First-principles data

Ba2TeSeS2 [Pm] / rev-vdW-DF2 / energy of mixing from BaSeS and BaTeS in the Cmcm structure 6.708 meV/atom